Within GGA-PBEsol, a 2D form of As2S3 (arsenic(III) sulfide) is found to have an electron affinity of 3.46 eV.

Within LDA, a sheet of SnPt2Se6 is found to have an electron affinity of 4.50 eV.

Within GGA-PBEsol, a sheet of PtTe2 (+0.75% uniaxial strain along a shortest lattice vector) is found to have an electron affinity of 4.06 eV.

A 2D form of GeSc2Te4 was studied in r²SCAN, where its electron affinity equals 4.49 eV.

Within BLYP, a 2D form of SnHf3SSe7 is found to have an electron affinity of 5.25 eV.

Within GGA-PBE, a 2D form of GaInAl2TeSe3 (remark: doubtful) is found to have an electron affinity of 3.94 eV.

A 2D form of GaSe (gallium selenide) (biaxial in-plane strain ε = -1%) was studied in revPBE, where its electron affinity equals 3.26 eV.

A sheet of MnCl2 (on the lattice of MgCl2) was studied in GGA-PBE, where its electron affinity equals 4.59 eV.

Within GGA-PBEsol, a 2D form of GeBiSbTe4 (biaxial in-plane strain ε = +1%) (remark: doubtful) is found to have an electron affinity of 4.97 eV.

A 2D form of WSSe (ε = +1.5% along the shortest lattice translation, zero transverse strain) was studied in GGA-PBEsol (remark: doubtful), where its electron affinity equals 3.41 eV.

Within r²SCAN, a sheet of Zr2S3Se is found to have an electron affinity of 5.25 eV.

Within PBE+D4, a sheet of InGaSSe is found to have an electron affinity of 4.44 eV.

A sheet of Pb2SSe was studied in PBE0@PBE (remark: doubtful), where its electron affinity equals 2.58 eV.

Within PBE0@PBE, a 2D form of ordered MgBr1.5Cl0.5 is found to have an electron affinity of 2.45 eV.

A 2D form of ordered CdS0.5Se0.5 was studied in HSE03 (remark: doubtful), where its electron affinity equals 4.31 eV.

A 2D form of HfS3 (hafnium trisulfide) (biaxial in-plane strain ε = +0.8%) was studied in HSE, where its electron affinity equals 4.51 eV.

A 2D form of BiSb3Te6 was studied in GGA-PBEsol, where its electron affinity equals 4.35 eV.

A 2D form of SnHfS4 was studied in GGA-PBEsol, where its electron affinity equals 6.34 eV.

A 2D form of H3OBr was studied in rSCAN, where its electron affinity equals 2.04 eV.

A 2D form of VTe2 (vanadium ditelluride) (same cell size and shape as WTe2) was studied in GGA-PBE, where its electron affinity equals 4.86 eV.

Within GGA-PBEsol, a 2D form of Ge2CO2 (biaxial in-plane strain ε = -3%) is found to have an electron affinity of 5.72 eV.

Within HSE06@PBE, a 2D form of ordered In0.5Ga0.5Se (biaxial in-plane strain ε = +2.4%) (remark: doubtful) is found to have an electron affinity of 4.39 eV.

A 2D form of Sb2Se3 (antimony triselenide) was studied in HSE, where its electron affinity equals 4.71 eV.

A 2D form of ordered InSe0.5S0.5 was studied in GGA-PBE (remark: doubtful), where its electron affinity equals 4.52 eV.